Simulation summary

Cu2ZnSnO4 in Pmm2, In substituting for Cu (site 1 of 2), 1 in 8
functional: HSE06+D3(BJ)
remark: doubtful: the run may have ended in a false, metastable or unconverged electronic or spin state
D(E) averaged from about 0.4 eV below to about 0.4 eV above E$_F$: 0.118 states/eV per atom
spin polarization P close to the Fermi level: -8.81 %
net μ$_{spin}$ per cell: 2.591 μB
maximum site-projected spin moment: 0.717 μB

Al$_8$AuPd$_7$ in Cm, monoclinic
functional: PBEsol
mean atomic volume: 15 Å³ per atom

(110) ULi$_4$O$_5$ surface in I4/m, tetragonal, 14.2 Å thick layer
functional: HSE06
computed E$_g$^dir: 4.104 eV

Ni$_2$TaMg in P4/mmm, tetragonal, Ti$_{Ta}$, 1/8 substitution
functional: r²SCAN
lattice parameter a: 3.068 Å
lattice parameter c: 6.246 Å
average distance from the dopant site to its 8 nearest neighbors: 2.534 Å
volumetric strain based on volume per atom: -0.686 %

Pt2Ni5 in C2/m, (100) surface, 4.0 Å film
functional: PBEsol
E$_{surf}$: 2.7 J/m²

Sn$_4$Ni$_3$ in R$\bar{3}$m, rhombohedral, V$_{Ni}^{×}$ (next to 2 Ni and 6 Sn), 28-atom host supercell
functional: rev-vdW-DF2
D(E) averaged from about 0.4 eV below to about 0.4 eV above E$_F$: 0.421 states/eV per atom

Cu$_3$SrO$_4$ in Cmmm, orthorhombic, Cu$_{i}^{×}$, 32-atom host supercell
functional: PBE0-1/3
remark: doubtful: the moment doesn't fit the electron count, so bands are partly filled on this k-mesh
computed width of the largest electronic gap close to E$_F$: 2.860 eV
computed energy of the lowest unoccupied state relative to the highest occupied state: 0.000 eV
net μ$_{spin}$ per cell: 4.5 μB
maximum site-projected spin moment: 0.698 μB

Mn2V2Cr3Ru in Pmmm
functional: PBEsol
remark: doubtful
formation energy per atom: -0.1 eV/atom